Calculated properties

Ta$_2$AlC MAX phase, cadmium-for-aluminum substitution, 1 in 8 | GGA-PBEsol | energy of substitution: 0.99 eV
cubic Ca$_4$MgAu (F$\bar{4}$3m, cubic), aluminum-for-magnesium substitution, 1 in 4 | r2SCAN+SOC | energy of substitution: -0.26 eV
tetragonal Pd$_4$CuIn$_3$ (P4/mmm, tetragonal), cadmium-for-palladium substitution (8-fold site), 1 in 16 | PET-OMat-S (machine-learned potential) | energy of substitution: 1.48 eV
rhombohedral Mo$_3$S$_3$I (R$\bar{3}$, rhombohedral), bromine-for-iodine substitution, 1 in 4 | GGA-PBEsol | energy of substitution: -0.34 eV
tetragonal LaAu$_2$ZnGa (I$\bar{4}$m2, tetragonal), silver-for-gold substitution, 1 in 10 | GAM (remark: doubtful: it includes the strain energy of another functional's geometry) | energy of substitution: 0.64 eV
monoclinic MgCdSSe (Pm, monoclinic), arsenic-for-sulfur substitution (next to 3 Cd and 1 Mg), 1 in 8 | GGA-PBEsol | energy of substitution: 2.68 eV
ZrSeTe, iodine-for-selenium substitution in a sheet, 1 in 12 | r2SCAN+D3(BJ)-ATM (remark: doubtful) | energy of substitution: 0.32 eV
Y3Pd12In (P4/mmm), Sc substituting for Y (site 2 of 2), 1 in 6 | MACE-MPA-0 (machine-learned potential) | energy of substitution: 0.08 eV
triclinic BiTaO$_4$ (P$\bar{1}$, triclinic), potassium-for-bismuth substitution (site 2 of 2), 1 in 4 | r2SCAN+rVV10 | energy of substitution: 1.72 eV
orthorhombic AgAlO$_2$ (Pna2$_1$, orthorhombic), selenium-for-silver substitution, 1 in 8 | HSE06 (remark: doubtful: it includes the strain energy of another functional's geometry) | energy of substitution: 2.14 eV
KRhTe2 (R3m), Pt substituting for Rh, 1 in 7 | HSE06 (remark: doubtful: it includes the strain energy of another functional's geometry) | energy of substitution: 1.09 eV
orthorhombic Y$_4$IrTe$_3$ (Cmmm, orthorhombic), scandium-for-yttrium substitution (next to 2 Ir and 4 Te), 1 in 16 | r²SCAN | energy of substitution: 0.53 eV